DFT results

We ran r2SCAN+rVV10 on LiAl3As2Se2 (P-4m2) and found that its formation energy is -0.91 eV per atom. We ran HSE06, as a correction to r2SCAN+rVV10 on the Al4LiCsSb2Te4 (001) surface (Imm2, no. 44) and found that its ionisation energy by HSE06 is 1.91 eV and its electron affinity by HSE06 at the most stable face is 0.10 eV. We ran RPBE on the Au12Ti28Si2C21 (001) surface (P-1, no. 2) and found that its adsorption energy of H by RPBE is -0.24 eV, its adsorption energy of Cl by RPBE is -0.84 eV and its adsorption energy of H less that of Cl by RPBE is 0.60 eV. We ran SCAN on Ba4Zn4Ge19 (R3c) and found that its density is 5.87 g/cm³. We ran r2SCAN+rVV10 on AlSiAsO6 (P42nm) and found that its magnetic moment is 0.00 μB per atom. We ran vdW-DF-cx on Sc4O6H2S (R-3m, no. 166) and found that its density is 3.59 g/cm³ and its energy above competing phases is 48 meV/atom. When ZnPdRuTe (P-4m2, no. 115) is calculated with r2SCAN, the formation energy is -0.18 eV per atom. When SrGe4O9 (P321, no. 150) is calculated with HSE06, the electronic permittivity is 3.07, the lowest optical vibration at Γ is 36 cm⁻¹ and the highest vibration at Γ, with the longitudinal shift is 936 cm⁻¹. We ran r2SCAN on IrNi35Te24 (Pm, no. 6) (remark: the magnetic order is undecided) and found that its largest atomic moment is 0.06 μB, its magnetisation is 0.00 T, its size of the spin polarisation at Fermi level is 2 % and its lead of parallel spins over the best other order is 0.0 meV per magnetic atom. We ran r2SCAN+rVV10, against HSE06's band edges on Ni_Cu in AlMg2CuTe4 (Pc, no. 7) and found that its defect's donor level, below the conduction-band bottom is 1.97 eV, its defect's acceptor level, above the valence-band top is 1.93 eV, its defect's deepest level, from the nearer band edge is 0.66 eV, its peak energy of the acceptor's emission is 1.72 eV and its defect's classical barrier to capture is 3.64 eV. When Os4ThNa2Si2P2 (I4/mmm, no. 139) is calculated with r2SCAN, the density is 9.84 g/cm³, the energy above competing phases is 26 meV/atom, the cohesive energy is 5.75 eV/atom and the states at Fermi level is 0.38 per eV per atom. We ran r2SCAN on IrScH6 (R-3m, no. 166) and found that its bulk modulus is 94 GPa. We ran r2SCAN+rVV10 on the Al4GeSiTe2 (110) surface (I-42m, no. 121) and found that its surface energy is 0.92 J/m². We ran r2SCAN+rVV10 on CsIn4As3Se2 (C2/c) and found that its computed least direct gap is 0.98 eV. We ran r2SCAN on La12BiMg3Al5Se27 (P1) and found that its bulk modulus is 49 GPa. We ran r2SCAN on the (110) surface of RbScO2 (I-42d) and found that its surface energy is 1.05 J/m². When the TiGeSb (113) surface (P4/nmm, no. 129) is calculated with r2SCAN, the work function is 4.59 eV. When Si_P in Ca2P2Se6 (P2_1/c, no. 14) is calculated with r2SCAN, against HSE06's band edges, the dopant acceptor level above the valence-band top is 0.63 eV and the defect's deepest level, from the nearer band edge is 0.63 eV. We ran r2SCAN on Ag2ZnSiS4 (I-4) and found that its electronic permittivity by r2SCAN is 5.88. We ran HSE06 on Sr4Ni3O10 (Pbca) and found that its computed least direct gap is 2.25 eV. When Ni2MoTa3 (Fmm2, no. 42) is calculated with r2SCAN, the root-mean-square Fermi velocity is 2.94 10⁵ m/s, the plasma frequency along a is 3.69 eV, the plasma frequency along b is 3.06 eV and the plasma frequency along c is 3.24 eV. We ran r2SCAN on RbSc3Ru2Sn (I4/mmm) and found that its bulk modulus is 43 GPa. When GaTm6Sb2 (P-62m, no. 189) (face: (0 0 1)) is calculated with r2SCAN, the share of the equilibrium shape on {0001} is 5 %. We ran r2SCAN+U on TaCu16Y7O32 (P1, no. 1) and found that its shear modulus is 64 GPa and its Young's modulus is 168 GPa.